* CoCl₂(101̄4) with one added CoCl₂ unit, ligand transfer Cl* + Hhfac → hfac* + HCl, which hands hfac to the added Co atom (originally bonded to 4 Cl), cell area 1.49 nm²: r2SCAN+rVV10 r(O-Co) at the TS, bond formed 2.00 angstrom, r(H-Cl) at the TS, bond formed 1.48 angstrom, H-O separation at the saddle point (bond broken in the reaction) 1.28 angstrom, Cl-Co separation at the saddle point (bond broken in the reaction) 2.36 angstrom, lower-bound estimate of the imaginary harmonic frequency at the transition state 479 1/cm